DFT results

LaYAuZn (space group P4mm) / N12 / minimum optical phonon frequency ω$_{min}$ at the Γ point (imaginary modes negative) 78.87 cm^-1
HgGaBr4 (space group P-1), at 1.5 GPa / r²SCAN+D3(BJ) / unit-cell edge length a 6.518 Å / lattice parameter b 6.522 Å / lattice parameter c 9.558 Å / density 5.706 g/cc / average nearest-neighbor distance ⟨d$_{NN}$⟩ 2.368 Å / distance from mercury to the closest atom in its first coordination shell 2.566 Å
orthorhombic BiNaO$_6$Zr$_2$ (space group #44) / MACE-MPA-0 (machine-learned potential) / mean atomic volume 13.9 A^3/atom
monoclinic BrF$_3$PdRbTl (space group #6) / GGA-PBEsol / minimum optical phonon frequency ω$_{min}$ at the Γ point (imaginary modes negative) 25.69 cm^-1 / average electronic part of the relative permittivity 3.411 / mean long-wavelength refractive index 1.847
orthorhombic As$_3$In$_7$N$_3$Sb (space group #44) / r²SCAN (remark: without LO-TO splitting) / top zone-centre optical mode 482 cm^-1
rhombohedral As$_2$In$_7$P$_2$Sb$_3$ (space group #160), -2.4% uniaxial strain parallel to [0001] / GGA-PBEsol / mean atomic volume 29.7 A^3/atom
triclinic AlPSe$_3$Te (space group #1) / GGA-PBEsol / effective mass of electrons 0.55 mₑ
rhombohedral Ag$_5$In (space group #155) / r²SCAN / heat of formation -0.04 eV/atom
BaBi2Al2O7 (space group R32) / r²SCAN / minimum optical phonon frequency ω$_{min}$ at the Γ point (imaginary modes negative) 33.03 cm^-1
rutile O$_2$Sn (space group #136), (100) in-plane biaxial strain of +3%, no out-of-plane cell relaxation / PET-OMAD-S+D3(BJ) (machine-learned potential) / minimum optical phonon frequency ω$_{min}$ at the Γ point (imaginary modes negative) 137.6 cm^-1
delafossite AgAlO2 (space group R-3m), at 3 GPa / PET-OMAD-S (machine-learned potential) / bulk modulus K 179 GPa
K2NiF4-type F$_4$Rb$_2$Zn (space group #139) / LDA / minimum optical phonon frequency ω$_{min}$ at the Γ point (imaginary modes negative) 81.18 cm^-1
cubic AlCoMnTa (space group #216), under an applied pressure of 3 GPa / GGA-PBEsol / minimum optical phonon frequency ω$_{min}$ at the Γ point (imaginary modes negative) 210.1 cm^-1 / average lattice thermal conductivity at 300 K 24.14 W/(m·K) / average lattice thermal conductivity of the isotopically pure crystal at 300 K 24.14 W/(m·K)
monoclinic AgAuS (space group #11) / LDA / calculated band-gap energy 0.16 eV
2H-NbSe$_2$ / BEEF-vdW (remark: without LO-TO splitting) / top zone-centre optical mode 286 cm^-1
tetragonal Al$_2$BaNiZn (space group #107) / GGA-PBEsol / density 5.179 g/cc / average nearest-neighbor distance ⟨d$_{NN}$⟩ 2.653 Å / unit-cell edge length a 4.225 Å / lattice parameter c 11.33 Å / average nearest-neighbor distance at the 16-coordinate Ba site 3.413 Å